{"formula": "rock-salt barium telluride", "sg": "Fm-3m, no. 225", "case": "uniaxial strain ∥ [001]: +3.6%, transverse dimensions constant", "xc": "DFT-LDA", "energy relative to the unstrained structure [meV atom⁻¹]": 11.68, "σ_uniaxial (tensile > 0) [GPa]": 2.511}
{"formula": "SiO2 (silica)", "sg": "Pccn, no. 56", "case": "+3% biaxial strain parallel to (100), zero out-of-plane strain", "xc": "PET-OMAD-S+D3(BJ) (machine-learned potential)", "energy relative to the unstrained structure [meV atom⁻¹]": 19.60, "half-trace of the in-plane stress tensor (compression negative) [GPa]": 7.426}
{"formula": "ZrNCl (zirconium nitride chloride)", "case": "two-dimensional crystal, uniaxial ΔL/L_0 = -0.75% along the in-plane direction orthogonal to a shortest lattice vector", "xc": "GGA-PBEsol", "energy relative to the unstrained structure [meV atom⁻¹]": 0.480, "σ_2D (uniaxial, tensile positive) [N/m]": -0.959}
{"formula": "Hf2NbN3", "sg": "P-3m1, no. 164", "case": "uniaxial strain ∥ [0001]: +4.5%, transverse dimensions constant", "xc": "GGA-PBEsol", "remark": "doubtful", "energy relative to the unstrained structure [meV atom⁻¹]": 30.37}
{"formula": "NdFeSi", "sg": "P4/nmm", "case": "-3% biaxial strain in the (001) plane", "xc": "MACE-MPA-0 (machine-learned potential)", "energy relative to the unstrained structure [meV atom⁻¹]": 16.07, "half-trace of the in-plane stress tensor (compression negative) [GPa]": -4.382}
{"formula": "HfTiZr2O8", "sg": "I-42m, no. 121", "case": "+0.75% (110) biaxial strain", "xc": "GGA-PBE", "energy relative to the unstrained structure [meV atom⁻¹]": 0.416, "half-trace of the in-plane stress tensor (compression negative) [GPa]": 0.957}
{"formula": "In3GaSbAs3", "sg": "Pmm2, no. 25", "case": "+1% (001) biaxial strain", "xc": "PET-OMat-S+D3(BJ) (machine-learned potential)", "energy relative to the unstrained structure [meV atom⁻¹]": 1.167, "half-trace of the in-plane stress tensor (compression negative) [GPa]": 0.654}
{"formula": "YIn2AlO6", "sg": "R3, no. 146", "case": "+0.8% [0001] uniaxial strain", "xc": "GGA-PBE", "energy relative to the unstrained structure [meV atom⁻¹]": 0.435, "σ_uniaxial (tensile > 0) [GPa]": 1.385}